{"compound": "monoclinic Mg2Sc2MoWO8", "space_group": "C2/m", "method": "HSE06", "remark": "not the ground state", "lattice constant a [Å]": 10.59, "lattice constant b [Å]": 6.313, "lattice constant c [Å]": 5.842, "density [g/cm³]": 5.556, "mean distance to the nearest neighbour [Å]": 2.013, "β of the conventional cell [°]": 123.2}
{"compound": "tetragonal CsMgAgTe2", "space_group": "I-4m2", "method": "r2SCAN", "lattice constant a [Å]": 4.606, "lattice constant c [Å]": 16.01, "density [g/cm³]": 5.087, "mean distance to the nearest neighbour [Å]": 3.087}
{"compound": "tetragonal Mg2Zr2Zn", "space_group": "I4/mmm", "method": "r2SCAN", "lattice constant a [Å]": 3.164, "lattice constant c [Å]": 20.57, "density [g/cm³]": 4.782, "mean distance to the nearest neighbour [Å]": 2.979}
{"compound": "zinc-blende InP", "space_group": "F-43m", "method": "r2SCAN", "lattice constant a [Å]": 5.905, "density [g/cm³]": 4.703, "mean distance to the nearest neighbour [Å]": 2.557, "shortest distance from In to another atom [Å]": 2.557, "observed": "a = 5.87 Å (cubic, single crystal), density = 4.79 g/cm³ (cubic)"}